Simulation summary

crystal, system, functional, remark, Bader charge of the reacting Ru atom at the transition state [e], Bader charge of the reacting C atom at the transition state [e], Bader charge of the reacting H atom at the transition state [e]
bare Ru(0001), "reaction Ti(NMe2)4 → C8H23N4Ti* + H* (by C-H scission; Ti(NMe2)4 = tetrakis(dimethylamido)titanium) at a full inhibitor layer of acetylacetone (enol) (bound by Hacac → C5H7O2* + ½ H2; 2.5 per nm²), 1.57 nm² cell", r2SCAN+rVV10, "the inhibitors move aside, over an unknown barrier", 0.03, 0.52, -0.19